Formula & Space group & Functional & Real part of the dielectric function at 633 nm & Imaginary part of the dielectric function at 633 nm \\
\hline
Sc2RhGa5 intermetallic & #139 & r2SCAN & -5.0 & 24 \\
La3MgSn12 & P4/mmm & r2SCAN & -22 & 21 \\